{"compound": "Fr2MgSeS", "space_group": "Ima2", "method": "PBEsol", "E_f [eV per atom]": -1.22}